Q: What does r2SCAN meta-GGA give for Zr3Al3C5 (P-6m2, no. 187) (element: Al)?
A: The electric field gradient Vzz at the Al site is 7.36 10²¹ V/m², the EFG asymmetry parameter η at Al is 0.00, the ²⁷Al nuclear quadrupole coupling constant CQ is 26.09 MHz and the ²⁷Al NQR frequency (±3/2 ↔ ±5/2) is 7.83 MHz.

Task: estimate the r2SCAN meta-GGA result for EuMgAlO4 (R3m, no. 160) (element: Al).
Answer: electric field gradient Vzz at the Al site -5.78 10²¹ V/m², EFG asymmetry parameter η at Al 0.00, ²⁷Al nuclear quadrupole coupling constant CQ 20.50 MHz and ²⁷Al NQR frequency (±3/2 ↔ ±5/2) 6.15 MHz